First-principles data

PBEsol run on Cd3HgS4 (space group Cm) finished: volume = 25.0 Å³ per atom